| compound | symmetry | system | functional | result |
|---|---|---|---|---|
| Ta2RhAl3 | P6_3/mmc | - | r²SCAN | rigidity modulus 116 GPa; tensile modulus 289 GPa |
| Ca7Ag16BSe16 | Cm | - | HSEsol | formation energy -0.82 eV/atom |
| Ca2SnSe4 | Pnma | - | HSE06 | calculated energy band gap 2.67 eV |
| LaAsO3 | P2_1/m | (101) facet | r²SCAN | specific surface energy 0.51 J/m2 |